Computed values

Calculations on gaseous IrF2 with PBE0-D3(BJ) yield a coordination bond length Ir-F, central atom to ligand of 1.836 angstrom, an IAO atomic charge at the Ir centre of 1.03 e and a Bader partial charge on the Ir centre of 1.20 e.

Calculations on the entrance-channel complex of the gas-phase IrF6 + N2H4 → Ir(NH2NH)F5 + HF protolysis (quartet state) with ωB97X-D3(BJ) yield an Ir–F distance (bond broken in the reaction) of 1.95 angstrom, a Mayer bond order for the iridium–fluorine bond that undergoes cleavage in the reaction of 0.60, a H–N distance (bond broken in the reaction) of 1.05 angstrom, a Mayer bond order for the hydrogen–nitrogen bond that undergoes cleavage in the reaction of 0.86, a r_Ir–N (bond formed during the reaction) of 3.71 angstrom and a Mayer bond index of the Ir-N bond that the reaction creates of 0.00.

With ωB97X-D3(BJ), we obtain for the gas-phase abstraction IrF6 + SiH3 → IrF5 + SiH3F a distance between the Ir and F atoms of the reacting bond in the first reactant of 1.83 angstrom, a MBO of the reacting Ir–F bond in reactant 1 of 0.96 and a Hirshfeld partial charge on the Ir atom of the first reactant of 0.87 e.

With ωB97X-D3(BJ), we obtain for the first-order saddle point for formation of IrF5 and HF from IrF6 and atomic H via gas-phase abstraction (on the S = 1 surface) (remark: spin-contaminated) a breaking iridium–fluorine bond distance of 1.84 angstrom, an Ir-F Mayer bond order (breaking bond) of 0.93, a bond-forming H···F distance of 2.24 angstrom and a H–F Mayer bond order (forming bond) of 0.03.

Calculations on the product complex of the gas-phase protolysis IrF6 + (CH3)3CNH2 → Ir((CH3)3CNH)F5 + HF (quartet state) with ωB97X-D3(BJ) yield an Ir–F distance (bond broken in the reaction) of 3.57 angstrom, a Mayer bond order for the iridium–fluorine bond that undergoes cleavage in the reaction of 0.00, a H–N distance (bond broken in the reaction) of 2.74 angstrom, a Mayer bond order for the hydrogen–nitrogen bond that undergoes cleavage in the reaction of 0.00, a r_Ir–N (bond formed during the reaction) of 2.00 angstrom and a Mayer bond index of the Ir-N bond that the reaction creates of 0.78.

With ωB97X-D3(BJ), we obtain for the transition state of the gas-phase protolysis IrF6 + HCOOH → Ir(HCOO)F5 + HF (quartet path) a breaking iridium–fluorine bond distance of 2.52 angstrom, an Ir-F Mayer bond order (breaking bond) of 0.18, a breaking hydrogen–oxygen bond distance of 1.80 angstrom, a H-O Mayer bond order (breaking bond) of 0.03, a bond-forming Ir···O distance of 2.63 angstrom and an Ir–O Mayer bond order (forming bond) of 0.12.

Calculations on gaseous IrF6 with PBE0-D3(BJ) yield a coordination bond length Ir-F, central atom to ligand of 1.831 angstrom, an IAO atomic charge at the Ir centre of 2.49 e and a Bader partial charge on the Ir centre of 2.88 e.

With ωB97X-D3(BJ), we obtain for gaseous IrF(NH2)⁻ (triplet, anion of: amidofluoroiridium) an Ir–F distance of 1.956 angstrom, an Ir–N distance of 1.954 angstrom and a F–Ir–N angle of 175 deg.